Computed values

| formula | space group | system | functional | remark | substitution energy [eV] |
|---|---|---|---|---|---|
| hexagonal NbCu₂ | P6/mmm | Hf_Nb, 1 out of 12 | DFT-LDA | doubtful: it includes the strain energy of another functional's geometry | -0.61 |
| Zn3Se2Te | P3m1 | Cl substituting for Se (site 1 of 2), 1 in 8 | DFT-LDA | doubtful: it includes the strain energy of another functional's geometry | 0.89 |
| tetragonal Pt₂CuAl₃ | P-4m2 | Pb_Al (next to 4 Pt), 1 out of 12 | r2SCAN meta-GGA | - | 2.02 |
| K2NaZnF6 | I4/m, No. 87 | rubidium substitutional on potassium, on 1 of 6 sublattice sites | DFT-LDA | doubtful: it includes the strain energy of another functional's geometry | -0.06 |
| tetragonal SrPtGa₃ | I4mm | Ag_Pt, 1 out of 5 | r2SCAN meta-GGA | - | 1.70 |
| Co2FeAl | Fm-3m | In substituting for Fe, 1 in 8 | PET-OMat-S (machine-learned potential) | - | 1.27 |
| chalcopyrite ZnSnP₂ | - | Ag_Sn, 1 out of 8 | r2SCAN meta-GGA | doubtful | 2.48 |
| tetragonal Cu₄CrSe₄ | I-42m | Mo_Cr, 1 out of 4 | PET-OMat-S (machine-learned potential) | - | 0.59 |
| triclinic Fe₃Al₂Si₃ | P-1 | Sn_Al (15-fold site), 1 out of 8 | DFT (PBEsol) | - | 1.69 |
| triclinic In₄Ga₂N₅As | P1 | Si_Ga (4-fold site), 1 out of 4 | HSE06 hybrid DFT | - | 0.00 |
| trigonal YNiIn | P31m | Sc_Y, 1 out of 9 | DFT (PBEsol) | - | 0.19 |
| zincblende GaSb | F-43m | C_Ga, 1 out of 16 | r2SCAN meta-GGA | - | 4.32 |
| hexagonal V₂CrB₆ | P6/mmm | Ta_V, 1 out of 12 | OFR2 | doubtful: it includes the strain energy of another functional's geometry | 0.45 |
| cubic Ra₂ZrSnO₆ | Fm-3m | K_Ra, 1 out of 8 | DFT-LDA | doubtful: it includes the strain energy of another functional's geometry | 4.20 |
| rhombohedral Ba₂LaTaO₆ | R-3 | Pd_Ta, 1 out of 4 | PET-OMat-S (machine-learned potential) | - | 9.42 |
| monoclinic GaAl₇P₇As | Cm | Ge_Al (site 1 of 7), 1 out of 14 | AM05 | doubtful: it includes the strain energy of another functional's geometry | 1.62 |
| rhombohedral V₆Cr₇ | R-3m | Zr_V (15-fold site), 1 out of 24 | mBEEF | doubtful: it includes the strain energy of another functional's geometry | 0.45 |
| orthorhombic Ti₅MnIr₆ | Immm | Pd_Ir (13-fold site), 1 out of 12 | HSE06 hybrid DFT | - | 0.84 |
| tetragonal GdMnSi | P4/nmm | Sb_Si, 1 out of 8 | DFT (PBEsol) | - | 0.34 |
| monoclinic Rb₃KAu₂Sb₂ | Pm | Cs_Rb (site 1 of 3), 1 out of 12 | optB88-vdW | doubtful: it includes the strain energy of another functional's geometry | -0.06 |
| hexagonal Ti₂GaN | P6₃/mmc | Mo_Ti, 1 out of 16 | r2SCAN meta-GGA | - | 1.95 |
| monoclinic Ba₄Ge₂O | P2₁/m | Pb_Ge (site 1 of 2), 1 out of 8 | PET-OMAD-S (machine-learned potential) | - | -0.05 |
| trigonal Ga₃PAsSb | P3m1 | Ge_P (site 1 of 2), 1 out of 8 | N12 | - | 0.79 |
| tetragonal LaAgMo₂O₈ | I-4 | Zn_Ag, 1 out of 4 | r2SCAN meta-GGA | - | 0.04 |